Formula  Space group  Functional  Result
Ac₂O₆TiZn  Fm-3m  r2SCAN meta-GGA  V/N 12.7 A^3/atom
sulvanite copper niobium sulfide  P-43m  r2SCAN meta-GGA  density ρ 4.14 g cm⁻³; energy above the lowest-energy combination of other phases -70 meV atom⁻¹; cohesive energy of the solid 4.46 eV per atom
BiCaNa  P4/nmm  r2SCAN+rVV10  V/N 30.3 A^3/atom
orthorhombic barium metasilicate  -  HSE06 hybrid DFT  calculated min. direct gap 6.50 eV